Calculated properties

formula	symmetry	system	method	remark	result
baddeleyite (zirconia)	-	In incorporated on the Zr sublattice (In(Zr)), net magnetization 2 μB (q = +1), 1 μB (q = 0)	DD-r2SCAN + one-dimensional multiphonon theory with HSE06 coupling	the same atoms are lower as another defect; the host also self-traps holes; from an extrapolated curve; near or past the s-wave limit, so it only shows fast capture; such values missed their lab check badly, and real capture can be far faster	hole trapping cross-section at room temperature, direct multiphonon mechanism, trap charge 0 before capture 4.2e-14 cm²
beta-silicon nitride	P6_3/m	P incorporated on the Si sublattice paired with an O interstitial defect (P(Si)–O(i)), ground-state structure at each charge state q	DD-r2SCAN	the pair may not be bound; not checked against measurements	lowest eigenvalue of the elastic dipole tensor in charge state +1, with the Fermi level at the VBM (positive for lattice expansion) -2.0 eV; middle eigenvalue of the elastic dipole tensor, charge state +1, EF at the valence band maximum (positive for lattice expansion) 1.7 eV; P_max(q = +1, EF = E_VBM), largest eigenvalue of the elastic dipole tensor (positive = expansion) 16.9 eV
clean platinum (111) surface	-	reaction Ru(PhEt)(Et-chd) → Ru(Et-chd)* + PhEt* (Ru(PhEt)(Et-chd) = (1-ethyl-1,4-cyclohexadiene)(ethylbenzene)ruthenium), 1.07 nm² periodic slab, gas held at 10 Pa	transition-state theory on r2SCAN+rVV10	this method missed its lab check on sticking probabilities; a higher saddle may lie on the way; an upper limit; its electronic state is in doubt; no saddle was found	log10 of the reaction probability at 250 °C 0.0
4H-silicon carbide	-	V(Si)-mediated S(Si) diffusion, path: the lowest for long-range travel within one plane, charge -2	PBEsol	a rival form or path lies close; not checked against measurements	lowest principal value of the elastic dipole difference, saddle point minus orientation-averaged ground state (positive = expansive) -6.1 eV; intermediate principal value of the saddle-point elastic dipole tensor relative to the orientation-averaged ground state (positive = expansive) -2.6 eV; largest principal value of the saddle-point elastic dipole tensor relative to the orientationally averaged ground-state dipole tensor (positive for lattice expansion) 15.0 eV
reaction 2 Ru(C6H6)(chd)(g) + 3 SiH4(g) → Ru2Si3(s) + 2 C6H6(g) + 6 C2H2(g) + 8 H2(g)	-	chd: 1,3-cyclohexadiene	optB88-vdW//rev-vdW-DF2	this method missed its lab check, putting depositions too far uphill	ΔE_elec of reaction 8.56 eV; Gibbs reaction energy at 200 °C, all gases at 1 bar each -0.06 eV; Gibbs reaction energy at 300 °C, all gases at 1 bar each -1.62 eV; Gibbs reaction energy at 400 °C, all gases at 1 bar each -3.20 eV
Cs4Au7Sn2	R-3m	structure optimized with r2SCAN	HSE06	-	mean Fermi velocity vF 6.08 ×10⁵ m/s
YNi4Si	Cmmm	a < b setting	r2SCAN + Boltzmann transport	this method missed its lab check	phonon-limited electrical resistivity along a at 373 K 24.8 μΩ-cm; electron-phonon resistivity at 373 K along [010] 15.4 μΩ-cm; ρc(373 K), phonon-limited 19.5 μΩ-cm; phonon-limited electrical resistivity at 373 K, averaged over directions 19.1 μΩ-cm
low quartz (silica)	-	Ge incorporated on the Si sublattice paired with a native O interstitial (Ge(Si)–O(i)), charge +2, spin 1, about C1 symmetry, nucleus: O with 2 Si at 1.57 to 1.65 Å, 3.32 Å from the atom with the most spin	HSE06	-	site-projected net spin of p character (PAW sphere) 0.013 electrons
gas-phase dissociative ionization e⁻ + BMeI2 → BMeI⁺ + I + 2 e⁻	-	-	ωB97M-V//ωB97X-D3(BJ)	not checked against measurements	thermochemical threshold Eth(0 K) 9.90 eV
Li2PdAl	F-43m	J ⟂ [10-1] within the (111) surface plane, single crystal, Fuchs-Sondheimer-type diffuse surfaces with p = 0	r2SCAN + a Boltzmann size-effect model	not checked against measurements; its bulk resistivity comes from a calculation that missed its lab check	thin-film resistivity at 295 K and 5 nm thickness 15.3 μΩ-cm; thin-film resistivity at 295 K and 10 nm thickness 11.4 μΩ-cm; thin-film resistivity at 295 K and 20 nm thickness 9.34 μΩ-cm
a-InGaZnO (In:Ga:Zn = 3:1:1)	-	O atom (bonded to 4 In; 3.49 Å from the defect) at an O vacancy holding two H (charge +2; as one H on metal and a hydroxyl; the missing O was bonded to 3 In; nearest metals In at 1.8 Å, In at 2.5 Å, In at 2.7 Å, Zn at 3.3 Å and In at 3.5 Å)	LAK on r2SCAN geometries	such values missed their lab check; a learned potential made the glass	¹⁷O quadrupole coupling C_Q (eQV_zz/h) -2.36 MHz
RuCl(CO)* → RuCl* + CO* on C-precovered, Al-terminated RuAl(100) (5.6 C/nm²)	-	in-plane cell area 1.07 nm²	r2SCAN+rVV10//rev-vdW-DF2	this method puts whole depositions too far uphill; the surface itself rearranges; the layer rearranges into a higher form than its reference, and a lower one may exist	ΔEr (each adsorbed species calculated separately) 0.16 eV
SnHI2 + H channel of gas-phase SnH2I2 dissociation	-	-	B2GP-PLYP-D3(BJ)//ωB97X-D3(BJ)	not checked against measurements	bond cleavage energy at 0 K 2.79 eV
zinc-blende Ge0.5Si0.5	-	Se incorporated on the Ge sublattice (Se(Ge)), ordered structure, charge state +1, 1 unpaired electron	PBEsol	from a small supercell, whose images affect the defect strongly	Se-Si bond length (3 nearest Si atoms) 2.53 angstrom; harmonic selenium–silicon stretch constant for the 3 closest silicon atoms 2.1 eV/Å²; 4th shortest Se–Si interatomic distance 2.56 angstrom; Se–Si stretching force constant for the 4th nearest Si atom 2.6 eV/Å²
substitutional fluorine impurity (F_O) in amorphous In-Ga-Zn-O of composition In:Ga:Zn = 5:1:3	-	O site originally coordinated by two Zn at 1.91 and 1.98 Å and two In at 2.16 and 2.23 Å	HSE06	a learned potential made the glass; not checked against measurements; one site in one model	charge-state transition level (-/+) under the CBM -1.60 eV
F/Ge(100)-(2×1) with F-Ge-Ge-F dimers	-	etch step (*Ge)2(*GeF)GeF + HF(g) → (*Ge)(*GeF)GeF2 + *GeH (HF breaking the Ge-Ge back bond), simulation cell of 1.28 nm²	r2SCAN+rVV10	its k-points omit Γ, so the gap may be too wide	E_HOMO − E_vac of the slab before reaction -7.30 eV; lowest unoccupied level of the slab relative to the vacuum level before reaction -5.95 eV
polar orthorhombic (Pca21) Hf0.5Zr0.5O2 with Y on 6.25% of the cation sites and compensating vacancies on 1.56% of the O sites	-	coherent with the (001) plane of the polar phase at +3% biaxial strain, in its own most stable orientation, one SQS supercell (Hf15Zr15Y2O63)	r²SCAN	not checked against measurements	pseudocubic short-axis length 4.987 angstrom; intermediate pseudo-cubic cell parameter 5.219 angstrom; largest pseudocubic lattice parameter 5.436 angstrom
reaction Co(iPr-amd)* → Co(CH3CH(CH3)NC(CH3)NC(CH3)CH3)* + H* on Co/Si-terminated CoSi(100)	-	iPr-amd: N,N'-diisopropylacetamidinate	harmonic transition-state theory on rev-vdW-DF2	this method missed its lab check on barriers; the barrier may be too low, as DFT didn't follow the whole path	200 °C forward rate constant, log10(k/s⁻¹) 2.2; 300 °C forward rate constant, log10(k/s⁻¹) 4.2; 400 °C forward rate constant, log10(k/s⁻¹) 5.6; log10 of the reverse reaction rate per site in s⁻¹ at unit coverages and 300 °C 4.4
MgZn2-type TiZn2	-	-	r2SCAN+rVV10//rev-vdW-DF2	not checked against measurements	ΔGf(200 °C), harmonic approximation -0.278 eV atom⁻¹; ΔGf(300 °C), harmonic approximation -0.272 eV atom⁻¹; ΔGf(400 °C), harmonic approximation -0.266 eV atom⁻¹
gaseous SeH(iPr)	-	name: hydrido(isopropyl)selenium	PBE0-D3(BJ)//ωB97X-D3(BJ)	not checked against measurements; not a one-electron transition, so may not be a spectrum's first strong band; the ion is at best metastable	VDE (fragmented anion, loosely held together) 2.20 eV
SiH2Cl2 adsorbed at the bare (100) facet of TiN	-	not dissociated, surface concentration 0.86E14 cm-2	vdW-DF2	at best metastable, as a reacted form is lower in r2SCAN+rVV10	length of the shortest adsorbate-to-surface Si-N bond 1.75 angstrom
clean tungsten (110) surface	-	reaction Hf(NMe2)4 → Hf(NMe2)3* + NMe2* (Hf(NMe2)4 = tetrakis(dimethylamido)hafnium) at a full inhibitor layer of 3-hexyne (bound by hexyne → C6H9* + ½ H2; 3.4 per nm²), less one molecule per cell,, 1.48 nm² periodic slab, gas held at 10 Pa	transition-state theory on r2SCAN+rVV10	not checked against measurements; the product can fall back, so it assumes a further step that takes 1 s; with estimated vibrations	log10(net TOF / s⁻¹) at 150 °C, without competing reactions -15.6; log10(net TOF / s⁻¹) at 250 °C, without competing reactions -16.4; log10(net TOF / s⁻¹) at 350 °C, without competing reactions -16.9
iron substituting for aluminum at the 180-degree domain wall on (10-10) in wurtzite AlN	-	IDB*-type inversion domain wall (zigzag), defect in the 0 charge state, areal defect density 1/93 Å⁻², flat-wall migration	LDA on r2SCAN+rVV10 geometries	not checked against measurements	domain-wall step barrier through the defect, easier direction 2.839 eV; migration barrier for the domain-wall step through the defect, harder direction 2.923 eV; Ea for domain-wall motion past the defect (overall, easy direction) 3.036 eV; overall migration barrier of the domain wall past the defect in the harder direction 3.056 eV; ΔE‡ for motion of the undefected domain wall, same area of wall 2.976 eV
layered hexagonal (held flat) AlN with B on 25% of the cation sites, with the dopants confined to every second basal plane	-	stress-free, Al36B12N48 cell	r2SCAN+rVV10	-	Al effective coordination number 4.5; d_mean(Al), bond length 1.929 angstrom; B effective coordination number 3.0; d_mean(B), bond length 1.510 angstrom; N effective coordination number 3.1; d_mean(N), bond length 1.726 angstrom